compound	symmetry	system	functional	remark	isotropic component of the aluminum-27 hyperfine interaction [MHz]	²⁷Al dipolar hyperfine coupling b (A∥ = a_iso + 2b) [MHz]
alpha-Al2O3	R-3c, no. 167	complex of a Mg-for-Al substitution and a F-for-O substitution (Mg_Al–F_O), charge +1, spin 1/2, about C1 symmetry, nucleus: Al with 6 O at 1.83 to 1.98 Å, 1.88 Å from the atom with the most spin	PBEsol on HSE06 geometries	HSE06, which gave the structure, may spread the hole too far; the isotropic part lacks core polarization	-14.1	0.33
w-AlN	-	Fe-for-Al substitution (Fe_Al), charge +1, spin 2, about C3v symmetry, nucleus: Al with 4 N at 1.89 Å, 5.01 Å from the atom with the most spin	PBEsol on HSE06 geometries	the isotropic part lacks core polarization	-0.46	0.13